Calculated properties

Crystal  System  Method  Remark  Result
O interstitial in low-density amorphous InGaZnO4 (5.24 g/cm³)  at a site where it rests at charge 0 as a peroxide ion, with O bonded to Ga at 1.91 Å, Ga at 1.95 Å, and O bonded to In at 2.17 Å  DD-PBE0  a learned potential made the glass; not checked against measurements, and a related check on crystals missed; one site in one model  transition level (0/2-) below E_c 1.50 eV; transition level (0/2-) above E_v 2.34 eV
clean Cu(111)  reaction [C8H17S]* + HfCp(NMe2)3 → NMe2* + [C8H17S]Hf(C5H5)(NMe2)2 (HfCp(NMe2)3 = (cyclopentadienyl)tris(dimethylamido)hafnium) at a full inhibitor layer of 1-octanethiol (bound by OctSH → C8H17S* + ½ H2; 6.1 per nm²), 1.48 nm² supercell  optB88-vdW//r2SCAN+rVV10  not checked against measurements; a surface atom is drawn up, over an unknown barrier; an inhibitor lifts off the surface, over an unknown barrier; from a constrained structure, not a true saddle  apparent activation energy relative to the separated reactants 3.90 eV; surface reaction barrier starting from the adsorbed state 4.62 eV